Calculated properties

Pd on Ga's site in beta-Ga2O3 in C2/m (on the Ga site with 6 O neighbours at a mean 2.00 Å, net spin 1 μB at charge 0 and 2 μB at charge -1) was studied in HISS (remark: such values missed their lab check), where its vertical emission energy for radiative capture of an electron by the defect in charge state 0 equals 0.41 eV and its Franck-Condon photoionization energy for electron release from charge -1 equals 3.25 eV. C on O's site next to Si on Hf's site in monoclinic HfO2 in P21/c (on the O site with 4 Hf neighbours at a mean 2.20 Å, net spin 0 μB at charge +2 and 1 μB at charge +1, in a metastable form at charge +2) was studied in HISS (remark: it has rearranged away from the named sites; one charge is never the lowest (negative U); such values missed their lab check), where its vertical emission energy for radiative capture of an electron by the defect in charge state +2 equals 2.34 eV and its Franck-Condon photoionization energy for electron release from charge +1 equals 5.04 eV. The V_Ga–Ca_Ga pair in wurtzite GaN (spin-polarized, total moment 0 μB at charge state 0 and 1 μB at charge state -1) was studied in DD-r2SCAN (remark: a lower electronic state was found; such values missed their lab check), where its vertical emission energy for radiative capture of an electron by the defect in charge state 0 equals 0.81 eV, its Franck-Condon photoionization energy for electron release from charge -1 equals 2.83 eV, its vertical PL energy, valence band hole captured by the defect at q = -1 equals 0.86 eV and its vertical photoionisation energy for hole release from charge state 0 equals 2.89 eV. Within HISS, Te on O's site in alpha-Al2O3 in R-3c (net spin 0 μB at charge +4 and 1 μB at charge +3) (remark: it has rearranged away from the named sites; one charge is never the lowest (negative U); an unsure charge correction; such values missed their lab check) is found to have a vertical emission energy for radiative capture of an electron by the defect in charge state +4 of 3.65 eV, a Franck-Condon photoionization energy for electron release from charge +3 of 7.05 eV, a vertical PL energy, valence band hole captured by the defect at q = +3 of 2.40 eV and a vertical photoionisation energy for hole release from charge state +4 of 5.80 eV. S on O's site next to Sn on Si's site in α-quartz SiO2 in P3221 (net spin 1 μB at charge +1 and 0 μB at charge 0) was studied in DD-r2SCAN (remark: such values missed their lab check), where its vertical emission energy for radiative capture of an electron by the defect in charge state +1 equals 6.29 eV, its Franck-Condon photoionization energy for electron release from charge 0 equals 8.78 eV, its vertical PL energy, valence band hole captured by the defect at q = 0 equals 1.80 eV and its vertical photoionisation energy for hole release from charge state +1 equals 4.29 eV. Within HISS, S on Si's site next to Te on Si's site in diamond cubic Si in Fd-3m (net spin 0 μB at charge +2 and 1 μB at charge +1) (remark: such values missed their lab check) is found to have a vertical emission energy for radiative capture of an electron by the defect in charge state +2 of 0.31 eV, a Franck-Condon photoionization energy for electron release from charge +1 of 0.35 eV, a vertical PL energy, valence band hole captured by the defect at q = +1 of 1.06 eV and a vertical photoionisation energy for hole release from charge state +2 of 1.11 eV. The V_O–Sc_Hf pair in HfO4Zr in Pc (O site, 2 Hf + 1 Zr neighbours at a mean 2.11 Å, net moment 1 μB at charge 0 and 0 μB at charge -1, metastable form at charge -1) was studied in HISS (remark: such values missed their lab check), where its vertical emission energy for radiative capture of an electron by the defect in charge state 0 equals 0.43 eV and its Franck-Condon photoionization energy for electron release from charge -1 equals 2.33 eV.